Calculated properties

## Y2Re2O7 [Fd-3m]
r²SCAN results
calculated smallest direct band-gap energy Eg,dir: 1.17 eV

## SrMgZnN2 [P-3m1]
HSEsol results
calculated smallest direct band-gap energy Eg,dir: 2.17 eV
ρ_calc: 5.07 g/cm³
signed distance to the hull of all other phases (positive above): 2 meV/atom

## Al3V5O12 [P1]
r2SCAN+U results
calculated smallest direct band-gap energy Eg,dir: 1.12 eV

## LiSrAgTe2 [Pnma]
r2SCAN+rVV10 results
calculated smallest direct band-gap energy Eg,dir: 1.77 eV